Simulation summary

We ran DFT-PBEsol on neutral Zr on the Zn site in Zn6AgZr2 (P6/mmm) (27-atom cell, chemical potentials of the pure elements) and found that its defect formation enthalpy ΔHf is 1.02 eV.
When neutral Cu on the Zn site (site 1 of 2) in Zn2CuAg (I-4m2) (36-atom cell, chemical potentials of the pure elements) is calculated with r²SCAN+SOC, the defect formation enthalpy ΔHf is 0.21 eV.
When a (11-20)-oriented surface of ScFrSe2 (P63/mmc) (10.0 Å thick layer) is calculated with DFT-HSE06, the E_vac − E_CBM is 1.84 eV.
We ran DFT-r2SCAN on Ba-site Sr in La2BaO4 (Fd-3m) (1/4 substitution) and found that its substitutional energy is 0.01 eV.
We ran DFT-r2SCAN on Ti2NbHfO8 (Cmmm) and found that its mean atomic volume is 11.4 Å3/atom.
When AuCsH3 (I4/mmm) is calculated with DFT-HSE06, the unit-cell parameter a is 6.507 angstrom, the c lattice constant is 9.214 angstrom, the volumetric mass density is 5.668 g/cc, the nearest-neighbor distance averaged over all atoms is 1.977 angstrom and the minimum interatomic distance is 1.636 angstrom.
When Ta substituting for Hf (next to 3 N) in Hf3Zr3CN3 (Cm) (1 in 9) is calculated with DFT-HSE06, the substitutional energy is 0.53 eV.
When the (001) surface of Pd2Ni (Immm) (12.2 Å film) is calculated with DFT-PBEsol, the surface energy γ is 2.08 J m⁻².
We ran DFT-r2SCAN on BaSbO3 (C2/m) and found that its mean atomic volume is 15.2 Å3/atom.
When neutral Ru on the Nb site in Ru4NbY3 (P4/mmm) (32-atom host supercell) is calculated with DFT-PBEsol, the N(E) within ~0.4 eV of EF is 0.716 states/eV per atom.
We ran DFT-r2SCAN on a (001)-oriented surface of AuZr2C (Cmcm) (9.3 Å thick layer) and found that its N(E) within ~0.2 eV of EF is 0.719 states/eV per atom.
When a (010)-oriented surface of Al4InP2As3 (Cm) (6.0 Å thick layer) is calculated with DFT-HSE06, the theoretical Eg is 1.09 eV.
We ran DFT-PBEsol on a neutral vacant Nb site (site 2 of 2) in alpha-niobium(IV) oxide (I41/a) (48-atom supercell, O-rich conditions) (remark: doubtful: the cell isn't fully relaxed) and found that its defect formation enthalpy ΔHf is -5.14 eV.
When the (100) surface of BaRu2Ge2 (Fddd) (7.9 Å film) is calculated with MACE-MPA-0 (machine-learned potential), the surface energy γ is 1.18 J m⁻².
We ran DFT (LDA) on Zn-site Hg in Zn4Cu8Ca (C2/m) (1/8 substitution) and found that its N(E) within ~0.4 eV of EF is 0.349 states/eV per atom.
We ran WC on CrTiHf2N4 (I-4m2) (remark: doubtful: it includes the strain energy of another functional's geometry) and found that its formation energy from the elements is -1.79 eV per atom.